Compound, Space group, Theory, Result
Y2MgTe4, #10, r2SCAN+rVV10, dimensionless Fröhlich parameter α (holes) 1.14; Fröhlich polaron binding energy for holes 28.4 meV; average energy of the polar LO modes 25 meV; ε_static (polaron model input) 19.4
CaInSbTe, #156, "HSE06, on the structure from r2SCAN+rVV10, of the electrons alone, at long wavelengths", birefringence at the HSE06 level 0.164; index of refraction calculated with HSE06 3.110
bismuth(III) sulfide (Bi2S3), #164, r2SCAN+rVV10, net spin moment 0.0 Bohr magnetons per atom
CsRh2Bi2, I4/mmm, r2SCAN, density 8.54 g/cm3; decomposition energy ΔEd (compound minus competing phases) -37 meV/atom; atomisation energy per atom 3.55 eV/atom; DOS at the Fermi level 0.33 per eV per atom
KSnS, #164, HSE06 with spin-orbit coupling, HSE06 band gap including spin–orbit coupling 0.31 eV
BaRh3Si2, #191, PBEsol, density 8.20 g/cm3; DOS at the Fermi level 0.27 per eV per atom
MnBr2, Pnnm, r2SCAN+U+rVV10, electron density-of-states effective mass 0.67 mₑ; minimum interband spacing to the next-higher band over near-edge electron states 0.41 eV; effective electron mass mn* in the direction of lowest mass 0.66 mₑ; electron effective mass in the heaviest direction 0.95 mₑ; interband spacing to the next-higher band at the electron band edge 0.43 eV; hole DOS mass 2.42 mₑ
Pb2SnF6, #39, r2SCAN+rVV10, static εr 30
LiRh2Al, #225, "phonons alone in r2SCAN, at 300 K", r2SCAN electron mean free path at 300 K 14.2 nm
S2O5, P-1, r2SCAN+rVV10, net spin moment 0.0 Bohr magnetons per atom
cubic Sr2Si, Fm-3m, HSE06, net spin moment 0.0 Bohr magnetons per atom
TaV2Os, #216, linear response in PBEsol, electron-phonon coupling constant 0.20